First-principles data

- trigonal RbPbTlBr6 (space group P312): GGA-PBEsol electron band mass 0.97 m_e
- trigonal Pd2GaAl2 (space group P-3m1): r²SCAN+D3(BJ) volume per atom 15.7 Å^3/atom
- tetragonal BaFeRhP2 (space group I-4m2), ε_[001] = +1%, uniaxial: r²SCAN+rVV10 near-Fermi-level density of states (DOS, window half-width ≈ 0.2 eV) 0.372 states/eV per atom, strain energy per atom 0.660 meV atom⁻¹, σ_uniaxial (tensile > 0) 1.095 GPa
- tetragonal TiCu2Sb (space group P4/mmm): r²SCAN E_form -0.17 eV atom⁻¹
- Ba2BiSbO6 (space group R-3), +1% biaxial strain in the (0001) plane: DD-RSH-CAM computed smallest direct gap 4.863 eV
- tetragonal Zn3BeN2O (space group P4/mmm): MS1 (remark: doubtful: the cell isn't fully relaxed) near-Fermi-level density of states (DOS, window half-width ≈ 0.2 eV) 0.060 states/eV per atom
- YCuOTe (space group P4/nmm): HSE E_form -2.03 eV atom⁻¹
- tetragonal Hf4Mn (space group I4/m): r²SCAN (remark: without LO-TO splitting) maximum zone-center phonon frequency (no LO-TO splitting) 220 1/cm